Calculated properties

Formula	Case	Functional	Remark	Result
amorphous Si4O5N2	one N2 molecule, at one cell's lowest site, centred 2.83 Å from the nearest atom of the undisturbed glass, closest contact N to O 2.75 Å	PBE0-D3(BJ) on r2SCAN+rVV10 geometries	not checked against measurements; a learned potential made the glass	dissolution energy (referenced to the free gas, negative if favorable) -0.07 eV
NH2/NH3-terminated AlN(0001) (75%/25% of top-layer Al sites) after N-H* + MoOCl4 → N-MoOCl3* + HCl	reaction MoOCl3* + H2 → MoHCl3(OH)*, simulation cell cross-section 1.00 nm²	rev-vdW-DF2//r2SCAN+rVV10	not checked against measurements; the polar slab has an unscreened field; the precursor's own reaction is doubtful; the reference surface relaxed to a lower form	activation barrier relative to the adsorbed state 1.98 eV; saddle-point energy relative to the isolated reactants 1.91 eV; energy change of reaction from isolated reactants to adsorbed products 0.65 eV
partially F-substituted Si(111):Cl (one Cl per top Si atom, 5.2 Cl nm⁻² exchanged for F)	reaction Cl(surface) + HF(g) → F(surface) + HCl(g), 1.15 nm^2 surface supercell	RPBE//r2SCAN+rVV10	r2SCAN+rVV10 missed its lab check on metals	average reaction energy from zero to this coverage -0.30 eV; average reaction energy from 2.6 per nm² to this coverage -0.27 eV
formation of SiF4 and SiH3(CH2SiH3) from HF and SiF3(CH(SiH3)2) in an aqueous medium	non-ionized species at 1 mol·L⁻¹ in pure water, solvent not modeled explicitly	ωB97M-V/C-PCM//B3LYP-D4	checked against only a few measurements	Gibbs free energy of reaction at 25 °C -97.0 kJ mol⁻¹